Simulation summary

Crystal & Space group & System & Theory & Result \\
\hline
rhombohedral Ca₄Mg₃ & #148 & - & DFT-LDA & electronic density of states near the Fermi level (within about 0.4 eV) 0.928 states/eV per atom \\
tetragonal Mo₃TaW₂ & #123 & - & r2SCAN+SOC & electronic density of states near the Fermi level (within about 0.4 eV) 0.448 states/eV per atom \\
trigonal AsMo & #156 & - & HISS & electronic density of states near the Fermi level (within about 0.4 eV) 0.340 states/eV per atom \\
rhombohedral Fe₂O₆ScSn & #146 & point defect In(Sn), on 1 of 4 sublattice sites & DFT (PBEsol) & electronic density of states near the Fermi level (within about 0.4 eV) 0.639 states/eV per atom; spin polarisation in the vicinity of the Fermi level 2.28 %; total spin moment per cell 0.295 μB; maximum site-projected spin moment 3.490 μB \\
rhombohedral C₂HfTa & #166 & point defect Vac(Hf)×, 28-atom simulation cell & DFT (r2SCAN) & electronic density of states near the Fermi level (within about 0.4 eV) 0.184 states/eV per atom \\
WAs2 & C2/m & Bi substituting for As (8-fold site), 1 in 24 & DFT (r2SCAN) & electronic density of states near the Fermi level (within about 0.4 eV) 0.389 states/eV per atom \\
monoclinic BiCo₂Cu₂In₂Sb & #6 & - & DFT-LDA & electronic density of states near the Fermi level (within about 0.4 eV) 0.565 states/eV per atom; mixing enthalpy with respect to Pmn21 CoCuInBi and Pmn21 CoCuInSb 8.322 meV per atom \\
BaCuZn2 & R-3m & - & BEEF-vdW & electronic density of states near the Fermi level (within about 0.4 eV) 0.659 states/eV per atom \\
tetragonal AuGe₄Pt₃Sr₂ & #115 & point defect Vac(Pt)× (5-fold site), 30-atom simulation cell & hybrid DFT (HSE06) & electronic density of states near the Fermi level (within about 0.4 eV) 0.355 states/eV per atom \\
Fe4Ir2GaGe & P-4m2 & - & DFT (PBEsol) & electronic density of states near the Fermi level (within about 0.4 eV) 0.627 states/eV per atom; spin polarisation in the vicinity of the Fermi level -16.55 %; maximum site-projected spin moment 2.816 μB \\
trigonal Ga₂Mg₃PdY₃ & #157 & - & hybrid DFT (HSE06) & electronic density of states near the Fermi level (within about 0.4 eV) 0.572 states/eV per atom \\
trigonal Ti₂W₇ & #164 & - & OFR2 & electronic density of states near the Fermi level (within about 0.4 eV) 0.718 states/eV per atom \\